DFT results

compound & symmetry & case & functional & remark & result \\
\hline
Mg5PrY2 & #69 & - & GGA-PBEsol & - & magnetic moment per atom 0.29 μ_B/atom \\
AcZn2VN4 & #121 & neutral vanadium-on-actinium antisite defect, supercell size: 32 atoms, reference: pure elements & PET-OMat-S (machine-learned potential) & doubtful & E_form 2.97 eV \\
Ni8Sn2Sb & #71 & - & PET-OMat-S (machine-learned potential) & - & lowest optical phonon frequency at Γ (imaginary shown as negative) 97.45 cm^-1 \\
Ta3AlB8 & #191 & substitutional titanium impurity at the tantalum site (Ti_Ta) (site 1 of 2), sublattice concentration 1/12 & r²SCAN & - & cell parameter a 3.042 Å; c-axis length 13.41 Å; average distance from the dopant site to its 12 nearest neighbors 2.400 Å; relative change in volume per atom -0.479 % \\
MgSc2TaN4 & #10 & - & r²SCAN & - & cell parameter a 5.397 Å; b 3.127 Å; c-axis length 5.407 Å \\
SrBi2S4 & #63 & substitutional chlorine impurity at the sulfur site (Cl_S) (next to 4 Bi), sublattice concentration 1/16 & r2SCAN+D3(BJ)-ATM & doubtful: the cell's symmetry or starting geometry may have kept it from a lower structure & computed largest gap near E_F 1.044 eV; computed ε(lowest unoccupied) − ε(highest occupied) 0.000 eV \\
Li6NCl3 & P-3m1 & (11-20) surface, 3.6 Å film & DFT-LDA & doubtful: it includes the strain energy of another functional's geometry & surface energy σ 0.44 J/m² \\
TiS3 & P21/m & Co substituting for Ti, 25% Co & PBEsol+DMFT & - & largest persistent d-electron local moment in the paramagnet 0.255 μ_B; largest unscreened (instantaneous) d-shell local moment 1.452 μ_B \\
CdZn5S5Se & #8 & neutral selenium-on-sulfur antisite defect (Se_S) (site 1 of 5), 36-atom simulation cell & r2SCAN0 & - & computed largest gap near E_F 3.489 eV; computed ε(lowest unoccupied) − ε(highest occupied) 3.489 eV \\
Ag2V3S6Se & P-62m & (10-10) surface, 14.1 Å film & r2SCAN+rVV10 & - & density of electronic states g(E) within roughly 0.2 eV on either side of the Fermi level 0.260 states/eV per atom \\
Ru2Si & Pnma & - & GGA-PBEsol & - & computed band gap 0.00 eV \\
In6As5Sb & #5 & substitutional lead impurity at the indium site (Pb_In) (next to 4 As), sublattice concentration 1/24 & MACE-MPA-0 (machine-learned potential) & - & substitution energy 0.87 eV \\
CePdCd & P-62m & - & r²SCAN & - & density of electronic states g(E) within roughly 0.2 eV on either side of the Fermi level 2.528 states/eV per atom; spin polarisation of the electronic states near the Fermi level 69.71 %; maximum local spin moment 0.766 μ_B \\
(1 1 0) MgPtNiAl surface & #216 & film 4.3 angstroms in thickness & r²SCAN & - & surface energy σ 1.31 J/m² \\
(10-10) Ti6CuTe2 surface & #189 & film 6.1 angstroms in thickness & r2SCAN+SOC & - & density of electronic states g(E) within roughly 0.2 eV on either side of the Fermi level 1.538 states/eV per atom \\
(11-20) Hf3N surface & #182 & film 5.5 angstroms in thickness & r²SCAN & - & average distance from each atom to its closest neighbor 2.173 Å; film thickness measured between the outermost atomic centers 4.262 Å; minimum interatomic distance 2.078 Å \\
HfCrRuAl & #216 & substitutional molybdenum impurity at the chromium site (Mo_Cr), sublattice concentration 1/8 & PET-OMat-S+D3(BJ) (machine-learned potential) & - & substitution energy 0.76 eV \\
Y6ZnGeN8 & #111 & - & r²SCAN & - & cell parameter a 5.107 Å; c-axis length 10.10 Å \\
ordered Hf0.25Zr0.75S1.5Se0.5 & #8 & substitutional bismuth impurity at the selenium site (Bi_Se) (site 1 of 2), x_Bi = 12.5% & GGA-PBEsol & doubtful: the moment doesn't fit the electron count, so bands are partly filled on this k-mesh & computed largest gap near E_F 0.302 eV; computed ε(lowest unoccupied) − ε(highest occupied) 0.000 eV \\
Mg5Rh6Sn & C2/m & - & HSE & - & density of electronic states g(E) within roughly 0.4 eV on either side of the Fermi level 0.312 states/eV per atom \\
Cs3GaP2 & #14 & substitutional silicon impurity at the gallium site (Si_Ga) (site 1 of 2), sublattice concentration 1/8 & SevenNet-l3i5 (machine-learned potential) & - & substitution energy -0.11 eV \\
CsICl6 & R-3m & Se substituting for Cl, 1 in 24 & GGA-PBEsol & - & net spin magnetisation per cell 1 μ_B; maximum local spin moment 0.347 μ_B \\
VPt9Pd2 & P4/mmm & Au substituting for Pt (site 4 of 4), 1 in 36 & r²SCAN & - & density of electronic states g(E) within roughly 0.4 eV on either side of the Fermi level 1.212 states/eV per atom; spin polarisation of the electronic states near the Fermi level 16.03 %; maximum local spin moment 1.524 μ_B \\
C15 LuRh2 & #227 & neutral interstitial nitrogen atom (N_i), Lu-rich limit, 24-atom supercell & optB88-vdW & doubtful: it includes the strain energy of another functional's geometry & E_form 0.95 eV \\